r²SCAN on r²SCAN+rVV10 geometries run on α-cristobalite SiO2(101) slab with single (Q3) silanols at a coverage of 4.9 nm⁻², surface O atom (bonded to H and Si, and to Hf of the adsorbate; 0.3 Å below the adsorbate-free surface's top heavy atom; one of 2 alike) beside intact adsorbed Hf(OMe)4, coverage 0.61 per nm² finished: ground-state partial charge on O from Bader analysis = -1.46 e, Bader atomic charge q(O) in the core-hole final state, hole charge counted = -0.87 e